DFT results

At the LC-ωPBE-D3(BJ)/SMD//B3LYP-D4 level, the reaction of the H2PO4⁻ anion with In(OH)2(H2O)–OIn(OH)2(H2O) (model compound for In2O3) that cleaves the In–O linkage in water (3 further explicit waters, etchant at 1 mol/L, an alternative to the lowest path found, a path on which the metal first binds the new group) (remark: this method missed its lab check; rough, as a constrained structure stands in for a saddle; the metal has fewer neighbors than in many solids, so may react far more easily than its film; the metal may hold too few waters; ωB97M-V's barriers on metals are below measured ones; forms with a further bridge, which can be much lower, were left out) shows an overall free-energy barrier ΔG‡ (25 °C, largest climb from the reactants or any earlier minimum) of 46.4 kJ/mol.
According to transition-state theory on rev-vdW-DF2//r2SCAN+rVV10 (no better than guessing on published processes), the initial uptake of tricarbonyl(trimethylenemethane)ruthenium after the inhibitor 3-hexyne (100 Pa; a full layer wherever it stays) on bare Mo(110) versus amorphous SiO2 with 4.1 OH per nm² (precursor at 10 Pa) (remark: this method missed its lab check on sticking probabilities; first steps on ideal surfaces, not a film's selectivity; one patch of a glass that a learned potential made; the reference surface relaxed to a lower form; the slab has a lower form; this approach missed its lab check on selectivity; uptake on Mo(110) is rough) has a log10 uptake rate on Mo(110) minus log10 uptake rate on SiO2 at 150 °C of -15.9.
According to r2SCAN, an O atom (neighbours Ga at 1.89 Å (which has 3 O), Zn at 1.98 Å (4 O), Zn at 2.07 Å (4 O), In at 2.27 Å (6 O); 2.43 Å from the defect) at an O vacancy (charge 0; the missing O was bonded to 2 Ga and 1 Zn; nearest metals Ga at 1.4 Å, Ga at 1.4 Å, Zn at 2.1 Å, In at 3.1 Å and Zn at 3.2 Å) in amorphous In-Ga-Zn oxide (In:Ga:Zn = 1:1:2) (remark: not checked against measurements; a learned potential made the glass; with the core hole its sign may differ) has an initial-state contribution to the O 1s binding energy shift from the average over O atoms in the defect-free film of 0.45 eV and an initial-state chemical shift of the O 1s XPS binding energy from the same atom's defect-free value of 0.75 eV.
At the r2SCAN+rVV10 level, the etch step (*Si)SiHF2 + H2O(g) → *SiH + SiHF2(OH)(g) (H2O breaking the last Si-Si back bond) on Si(111) surface with each topmost Si atom bonded to one H atom (1.15 nm² cell) (remark: its k-points omit Γ, so the gap may be too wide) shows a HOMO level of the slab before the etch step (E_vac = 0) of -5.31 eV, a lowest unoccupied level of the slab relative to the vacuum level before reaction of -3.87 eV and an E_HOMO of the reacted slab (E_vac = 0, any gas product removed) of -5.05 eV.